First-principles data

HSE06 on r2SCAN geometries (VASP) predicts that Sc_Si at a single Shockley stacking fault (1SSF) of type (3,1) on (0001) in hexagonal SiC (#186) (charge state -1 in 4H, measured from its bulk cubic site on whichever side of the polar fault is lower in energy, Zhdanov numbers listed towards the Si-terminated face) (remark: not checked against measurements; uncertain by about 0.005 eV from the potential step across the fault) has a site energy at 0.9 Å from the fault center toward the anion face (cubic stacking) of 0.219 eV, a relative energy of the site with local hexagonal stacking 1.6 Å from the fault midplane on the cation-face side of 0.147 eV and a relative energy of the site with local hexagonal stacking 4.1 Å from the fault midplane on the cation-face side of -0.053 eV. PBEsol on rescaled r2SCAN geometries (VASP) predicts that substitutional Ga on the Ge site at the (111) intrinsic stacking fault in cubic Ge (#227) (charge 0, carrier retained (heavily doped case), bulk site taken as zero) (remark: not checked against measurements) has an E_site at d = 0.4 Å from the fault center (hexagonal layer) of -0.026 eV and an E_site at d = 2.9 Å from the fault center (hexagonal layer) of -0.028 eV.